HSE06+D3(BJ) predicts that P4SO6 (space group P2_1/c) (at 1 GPa) has an electron effective mass m* of 1.22 mₑ. Experiment gives Ar (solid, Fm-3m) at ambient pressure an electron mass of 0.45 m_e (from Wannier series of CH3I impurity, impurity exciton spectra). vdW-DF3-opt1 predicts that fcc Ar (space group Fm-3m) (at 3 GPa) has an electron effective mass m* of 0.47 mₑ. DFT-r2SCAN gives CdAl2O4 (space group P2_1/m) (-1% biaxial strain in the (001) plane) an electron effective mass m* of 0.39 mₑ. TASK predicts that C4H4I2ZnN2 (space group Imma) has an electron effective mass m* of 2.03 mₑ. TASK gives Li2BaNb2O7 (space group I4/mmm) (on the lattice of Li2SrNb2O7) an electron effective mass m* of 0.46 mₑ. mTASK gives IrSnTe (space group P2_1/c) an electron effective mass m* of 0.51 mₑ. rev-vdW-DF2 predicts that ordered AlGeTe0.75S0.25 (space group Pm) has an electron effective mass m* of 0.12 mₑ. HISS+SOC predicts that ordered Cd0.6Zn0.4Se0.8Te0.2 (space group R3m) has an electron effective mass m* of 0.12 mₑ. r²SCAN+D3(BJ) predicts that SeO2Cl2 (space group Fdd2) (at 4 GPa) has an electron effective mass m* of 0.63 mₑ. DFT (LDA) predicts that C10H18Br2Sb4Te2Sn (space group P-1) has an electron effective mass m* of 0.71 mₑ. DFT-r2SCAN gives BaYLiTe3 (space group P2_1/m) (on the lattice of BaYLiSe3) an electron effective mass m* of 0.37 mₑ. SOGGA11 predicts that HfTeHI (space group R3m) (+4.5% shear strain between [1-100] and [0001]) (remark: doubtful) has an electron effective mass m* of 0.72 mₑ.